compound; space group; case; theory; result
Ti2WB6; R-3m; -; AM05; mean atomic volume 8.4 Å³ per atom
MgIn2SeS3; P1; -; PBEsol; "one-third of the trace of the high-frequency dielectric tensor 5.923; n∞ (orientational average) 2.434"
In4Al3NP6; R3m; -; vdW-DF-cx; calculated VBM–CBM gap 0.00 eV
tetragonal Au2 Nb1 V1; P4/mmm; +1.5% biaxial strain in the (110) plane, other dimensions held; HSE06; lowest ω_opt(Γ) (< 0 if imaginary) 62.59 1/cm